Calculated properties

DFT (r2SCAN) gives AlNi8Si2 (R-3c) a bulk elastic modulus of 212 GPa.
DFT (r2SCAN) predicts that N5Sc4Ti (I4/mmm) has a r2SCAN resistivity of a square wire of width 8 nm at 300 K, including any spin-orbit correction of 51.5 μΩ·cm, a r2SCAN Drude scattering time τ of electrons at 300 K, including any SOC correction of 12.5 fs, a phonon-limited resistivity at 77 K from the Ziman formula (r2SCAN, including any spin-orbit correction) of 2.53 μΩ·cm, a plasma frequency (r2SCAN, with any SOC correction) of 3.57 eV, a phonon-limited TCR at 300 K (r2SCAN, including any SOC correction) of 0.444 % per K and a ratio of worst-direction to best-direction resistivity in r2SCAN, after any SOC correction of 2.06.